Task: estimate the r2SCAN+SOC result for the (11-20) surface of NbAu2 [P6/mmm] (4.6 Å film).
Answer: surface energy 1.50 J/m2

Q: What does DFT-PBEsol give for a neutral F vacancy in CsNi₂F₆ [I4₁/amd] (periodic cell with 36 atoms)?
A: The density of states within about 0.4 eV of the Fermi level is 0.359 states/eV per atom, the spin polarisation near the Fermi level is 1.14 %, the net spin moment of the cell is 13 μB and the largest spin moment on one atom is 1.413 μB.

Task: estimate the DFT (r2SCAN) result for Y₅Zn₂Bi [I4/mcm].
Answer: lattice constant a 8.136 Å and lattice constant c 12.97 Å

Q: What does HISS give for a S substitutional on N in Zr₃InN₂ [P6₃/mmc] (1-in-12 replacement)?
A: The density of states within about 0.4 eV of the Fermi level is 0.321 states/eV per atom.

Q: What does OFR2 give for Pd3Ni3GeSi2 [P-62m]?
A: The formation energy is -0.52 eV/atom.

Q: What does DFT-PBEsol give for a C substitutional on N in RhCo₃N [Pm3̄m] (1-in-8 replacement)?
A: The substitution energy is 0.91 eV.

Q: What does TASK give for Mg₂AlGa₃S₄Se₄ [P1]?
A: The mean electron effective mass is 0.40 m_e.

Task: estimate the r2SCAN+rVV10 result for a neutral Fe vacancy in FeCoSi [P6̄2m] (27-atom simulation cell, with respect to the elemental phases) (remark: doubtful: it includes the strain energy of another functional's geometry).
Answer: formation energy 1.58 eV